Simulation summary

PBEsol on HSE06 geometries gives a Si atom occupying a N lattice site (SiN) in w-aluminum nitride (charge 0, spin 1/2, about C1 symmetry, nucleus: Al with 3 N at 1.85 to 1.89 Å and 1 Si at 2.26 Å, 2.26 Å from the atom with the most spin) (remark: the isotropic part lacks core polarization) a ²⁷Al isotropic hyperfine coupling constant of 77.4 MHz and a ²⁷Al dipolar hyperfine coupling b (A∥ = a_iso + 2b) of 14.5 MHz.
PBEsol on HSE06 geometries predicts that interstitial C in α-Al2O3 (R-3c) (charge +3, spin 1/2, about C1 symmetry, nucleus: Al with 6 O at 1.75 to 2.17 Å, 2.43 Å from the atom with the most spin) (remark: a lower, rearranged state exists; the isotropic part lacks core polarization) has a ²⁷Al isotropic hyperfine coupling constant of 21.9 MHz and a ²⁷Al dipolar hyperfine coupling b (A∥ = a_iso + 2b) of 1.55 MHz.